Formula & System & Theory & Remark & Rate coefficient for ionization by electron impact (Maxwell–Boltzmann distribution, k_BT_e = 2 eV) [m³/s] & Rate coefficient for ionization by electron impact (Maxwell–Boltzmann distribution, k_BT_e = 3 eV) [m³/s] & Rate coefficient for ionization by electron impact (Maxwell–Boltzmann distribution, k_BT_e = 5 eV) [m³/s] & Rate coefficient for ionization by electron impact (Maxwell–Boltzmann distribution, k_BT_e = 10 eV) [m³/s] \\
\hline
gaseous MoCl3(NCMe)2 & name: bis(acetonitrile)trichloromolybdenum & binary-encounter-Bethe (BEB) theory on G0W0 levels//ωB97X-D3(BJ) & not checked against measurements & 1.7e-15 & 1.1e-14 & 5.6e-14 & 2.5e-13 \\